B1 barium oxide by PBEsol → magnetization M 0.00 μB/atom
Ca2CuZn2As3 (No. 194) by r2SCAN → magnetization M 0.00 μB/atom
LiSmSe2 (No. 141) by r2SCAN+rVV10 (remark: 4f moments left out) → magnetization M 0.00 μB/atom
ScHf (No. 51) by r2SCAN → magnetization M 0.00 μB/atom
ordered In0.25Ga1.75O3 (No. 2) by HSE06 → magnetization M 0.00 μB/atom
Mn3ReO6 (Pc) by r2SCAN (remark: the magnetic order is undecided) → magnetization M 0.40 μB/atom
Mo6Co7 (R-3m) by r2SCAN (remark: the magnetic order is undecided) → magnetization M 0.90 μB/atom
PrIr2Zn4 (No. 139) by r2SCAN (remark: 4f moments left out) → magnetization M 0.00 μB/atom
indium arsenate (No. 63) by HSE06 → magnetization M 0.00 μB/atom
Th2Cu7Ga3 (No. 10) by r2SCAN → magnetization M 0.00 μB/atom
ThNiBN (No. 129) by r2SCAN → magnetization M 0.00 μB/atom
MgAlSiN3 (No. 9) by r2SCAN → magnetization M 0.00 μB/atom
K3BP2 (No. 15) by r2SCAN+rVV10 → magnetization M 0.00 μB/atom
ordered Sr0.8Ca0.2Cl2 (No. 166) by HSE06 → magnetization M 0.00 μB/atom
Ba4Ir6O19 (I23) by r2SCAN → magnetization M 0.00 μB/atom
Zr2C (P-3m1) by r2SCAN → magnetization M 0.00 μB/atom
BaPdIn6 (No. 123) by r2SCAN → magnetization M 0.00 μB/atom
ordered SnTe0.25Se0.75 (No. 6) by optB86b-vdW → magnetization M 0.00 μB/atom
Ba7Sr8YO2(O2)15 (P1) by r2SCAN (remark: the magnetic order is undecided) → magnetization M 0.02 μB/atom
RbAgO (No. 139) by r2SCAN → magnetization M 0.00 μB/atom
Ba2Ni2Ga (No. 166) by vdW-DF-cx → magnetization M 0.00 μB/atom
CdIn16Ge7Te32 (No. 82) by HSEsol → magnetization M 0.00 μB/atom
Sr3BiP (No. 14) by r2SCAN+rVV10 → magnetization M 0.00 μB/atom
Sc2RuSi2 (No. 12) by r2SCAN → magnetization M 0.00 μB/atom
La5Bi2Sb2 (No. 64) by r2SCAN+rVV10 (remark: the magnetic order is undecided) → magnetization M 0.22 μB/atom
Pd5ZnSe (No. 123) by r2SCAN → magnetization M 0.00 μB/atom
Tb2Pt6Ga (No. 12) by r2SCAN (remark: 4f moments left out) → magnetization M 0.00 μB/atom
TbNiAs (No. 187) by r2SCAN (remark: 4f moments left out) → magnetization M 0.00 μB/atom
dihafnium sulfide (No. 194) by r2SCAN → magnetization M 0.00 μB/atom
La5O2NS4 (No. 12) by HSE06 → magnetization M 0.00 μB/atom
orthorhombic neodymium orthoferrite by r2SCAN+U (remark: 4f moments left out) → magnetization M 0.00 μB/atom
Heusler LuCu2In (Fm-3m) by PBEsol → magnetization M 0.00 μB/atom